Formula  Symmetry  Case  Method  Calculated bandgap energy [eV]
Li3RhO4  Cmmm  -2% biaxial strain in the (010) plane  GGA-PBEsol  0.21
La$_{3}$Te$_{2}$S  P$\bar{3}$m1  -  HSE  0.00
PdAuNiSn  P3m1  -  HSE  0.00
InB$_{4}$P$_{3}$As$_{2}$  Imm2  -  HSE  0.65
Ti$_{2}$RuAl$_{5}$  Cmmm  -  HSE  0.00
B19 VPt  Pmma  -  LAK  0.00
Y$_{2}$Ag$_{2}$Te  P$\bar{6}$m2  -  r2SCAN+SOC  0.00
TaZnGe2  P4/nmm  -  r2SCAN+SOC  0.00
HgZn$_{3}$S$_{4}$  Cm  at a pressure of 1 GPa  HSE  2.28
ScAl$_{2}$N$_{3}$  P$\bar{6}$m2  under uniaxial strain of -0.75% in the [1$\bar{1}$00] direction  HSE  3.70
V$_{5}$Ni  P2/m  under biaxial strain of +1.5% in the (001) plane, other dimensions fixed  HSE  0.00
Heusler YAg$_{2}$In  -  -  HSE  0.00